{"compound": "monoclinic MgZn4Se3Te2", "space_group": "Cm, no. 8", "system": "+1% isotropic strain within the (001) plane", "method": "HSE12s", "theoretical Eg (direct) [eV]": 2.314}
{"compound": "monoclinic CaTeO4", "space_group": "P2/c, no. 13", "method": "r2SCAN+D3(BJ)-ATM", "static dielectric constant κ": 10.3}
{"compound": "CuAlTe2", "space_group": "I-42d", "system": "-3% biaxial strain in the (100) plane", "method": "HSE", "mean atomic volume [Å3/atom]": 26.9}
{"compound": "hexagonal Hf3PtAl3Si2", "space_group": "P-62m, no. 189", "method": "TPSS", "mean atomic volume [Å3/atom]": 16.6}
{"compound": "ScTl2InCl6", "space_group": "R3", "system": "-1.5% uniaxial strain along [1-100]", "method": "GGA-PBEsol", "static dielectric constant κ": 14.2}
{"compound": "tetragonal ZrGaAl2", "space_group": "I4/mmm, no. 139", "method": "GGA-PBEsol", "lowest Γ-point phonon frequency excluding acoustic modes (imaginary reported as negative) [cm^-1]": 79.38}
{"compound": "A15 Cr3Ge", "system": "-1.5% isotropic strain within the (111) plane", "method": "CHGNet 0.3.0 (machine-learned potential)", "remark": "without LO-TO splitting", "highest-frequency Γ mode without LO–TO splitting [cm^-1]": 201}
{"compound": "tetragonal MgZnO2", "space_group": "P-4m2, no. 115", "system": "-4.5% isotropic strain within the (001) plane", "method": "WC", "theoretical electronic band gap [eV]": 1.59, "measured": "Mg0.5Zn0.5O (alloy): band gap = 4.5 eV (film, metastable solid solution)"}